DFT results

Calculations on W-doped polar orthorhombic (Pca2_1) Hf0.5Zr0.5O2 with W on 12.5% of the cation sites and compensating vacancies on 6.25% of the cation sites (0 GPa, Zr14Hf12W4O64 quasirandom supercell, single configuration, single domain, 1-axis on the long axis, 3-axis on the polarization vector as defined from cubic fluorite) with HSE (remark: not checked against measurements; the polar phase is strongly distorted; functionals disagree widely) yield a d33,f piezo coefficient of a clamped thin film (c-axis direction) of -5.98 pm/V.
Calculations on polar orthorhombic Hf0.5Zr0.5O2 with Ce substituting for 6.25% of the cations ((111) film with εxx = εyy = -2% in the film plane, one quasirandom Hf15Zr15Ce2O64 supercell, monodomain, index 1 for the long axis, index 3 for the polarization direction relative to fluorite) with r²SCAN (remark: not checked against measurements) yield an effective piezoelectric coefficient d33,f of a clamped film along the film normal of -4.18 pm/V.
Calculations on wurtzite GaN doped with 33.3% Gd on the cation sites ((0001) film, equibiaxial strain -2%, one SQS realization (Ga32Gd16N48), single polarization domain) with DFT-LDA (remark: the same calculation in r2SCAN+rVV10 missed its lab check) yield an effective piezoelectric coefficient d33,f of a clamped film along the film normal of 4.15 pm/V.
With r²SCAN, we obtain for calcium-doped HfO2 in the polar Pca2_1 phase, Ca on 6.25% of cation sites with compensating V_O on 3.12% of O sites ((001) film with εxx = εyy = -2% in the film plane, one quasirandom Hf30Ca2O62 supercell, monodomain, index 1 for the long axis, index 3 for the polarization direction relative to fluorite) (remark: not checked against measurements) an effective piezoelectric coefficient d33,f of a clamped film along the film normal of -1.24 pm/V.
With r2SCAN+rVV10, we obtain for ZrO2, polar orthorhombic phase (Pca21) (single-domain (111) epitaxial film at -1% in-plane biaxial strain, 1 ∥ long axis, 3 ∥ polarization defined relative to the fluorite phase) (remark: not checked against measurements) an effective piezoelectric coefficient d33,f of a clamped film along the film normal of -2.88 pm/V.
With r2SCAN+rVV10, we obtain for polar orthorhombic (Pca21) HfO2 with Gd on 6.25% of the cation sites and compensating vacancies on 1.56% of the O sites ((001) film at -1% biaxial strain, one quasi-random Hf30Gd2O63 cell, single domain, axis 1 the long one and 3 along the polarization as counted from fluorite) (remark: not checked against measurements) an effective piezoelectric coefficient d33,f of a clamped film along the film normal of -2.96 pm/V.
With r²SCAN, we obtain for wurtzite Al0.75Sc0.25N with O on 6.25% of the anion sites and compensating vacancies on 2.08% of the cation sites ((0001) film at -1% biaxial strain, one quasi-random Al35Sc12N45O3 cell, single domain) (remark: the same calculation in r2SCAN+rVV10 missed its lab check) an effective piezoelectric coefficient d33,f of a clamped film along the film normal of 6.29 pm/V.
With r²SCAN, we obtain for gallium-doped ZrO2 in the polar Pca2_1 phase, Ga on 6.25% of cation sites with compensating V_O on 1.56% of O sites ((111) film with εxx = εyy = +1% in the film plane, one quasirandom Zr30Ga2O63 supercell, monodomain, index 1 for the long axis, index 3 for the polarization direction relative to fluorite) (remark: not checked against measurements) an effective piezoelectric coefficient d33,f of a clamped film along the film normal of -1.38 pm/V.